Computed values

near-interfacial oxygen vacancy in the SiO2/Si(111) system, 5.6 Å into the amorphous SiO2 from interface 2, at a site bonded to 2 Si by HISS (remark: one site in one model; one charge is only metastable; the same calculation in HSE06 missed its lab check) => ε(+2/0) − E_VBM, Si -1.01 eV, ε(+1/0) − E_VBM, Si -2.07 eV
interstitial H near the interface of Hf0.5Zr0.5O2/SiO2 on Si(001), 1.0 Å into the Si from interface 1, the upper (001) face of Si against SiO2, bonded to 2 Si at charge +1, bonded to 1 Si at charge -1 by DFT (r2SCAN) (remark: one site in one model; not converged with the cell's size; its depth differs with its charge; the same calculation in HSE06 missed its lab check) => ε(+1/-1) − E_VBM, Si 0.45 eV
H interstitial near the interfaces of a HfO2/SiO2/Si(110) gate stack, 2.7 Å into the amorphous SiO2 from interface 4, the lower (110) face of Si against SiO2, bonded to 1 O at charge +1, bonded to 1 H at charge -1 by hybrid DFT (HSE06) (remark: one site in one model; a metastable level; the defect moves or rebonds away from this site; its depth differs with its charge; this method missed its lab check) => ε(+1/0) − E_VBM, Si 0.88 eV, separation of the Si conduction-band bottom from the +1/0 charge-state transition level, E_CBM − ε 0.24 eV, E(+1/0) − E_V, with E_V of amorphous HfO2 3.47 eV, energy from the +1/0 transition level up to the amorphous HfO2 CBM 2.09 eV, E(+1/0) − E_V, with E_V of amorphous SiO2 4.30 eV, energy from the +1/0 transition level up to the amorphous SiO2 CBM 3.17 eV
near-interfacial nitrogen vacancy in the Si2N2O/Si(001) system, 0.7 Å into the amorphous Si2N2O from interface 2, at a site bonded to 3 Si by HISS (remark: one site in one model; one charge is only metastable; the defect moves or rebonds away from this site; the same calculation in HSE06 missed its lab check) => ε(+1/0) − E_VBM, Si 1.51 eV, ε(+1/-1) − E_VBM, Si 1.44 eV
near-interfacial oxygen vacancy in the HfO2/Si(001) system, 0.3 Å into the amorphous HfO2 from interface 1, the upper (001) face of Si against HfO2, at a site bonded to 1 Hf + 2 Si by HISS (remark: one site in one model; a metastable level in HSE06; a lower structure may be missing; the same calculation in HSE06 missed its lab check) => ε(+2/+1) − E_VBM, Si 0.26 eV
single Si vacancy in the near-interface region of Si3N4 on (001)-oriented Si, 1.1 Å into the Si from interface 2, at a site bonded to 2 N + 2 Si by TASK (remark: one site in one model; a metastable level in HSE06; includes a wider rearrangement of the stack; the same calculation in HSE06 missed its lab check) => ε(0/-1) − E_VBM, Si 0.23 eV
N on Si's site near the interface of Al2O3 on Si(001), 3.5 Å into the Si from interface 1, the upper (001) face of Si against Al2O3 by TASK (remark: one site in one model; includes a wider rearrangement of the stack; the same calculation in HSE06 missed its lab check) => ε(+1/0) − E_VBM, Si 0.42 eV
an N vacancy near the interface of Si4O5N2 on Si(001), 1.7 Å into the amorphous Si4O5N2 from interface 1, at a site bonded to 3 Si by TASK (remark: one site in one model; a metastable level in HSE06; a lower state of another sort isn't counted; the same calculation in HSE06 missed its lab check) => ε(+1/0) − E_VBM, Si 0.93 eV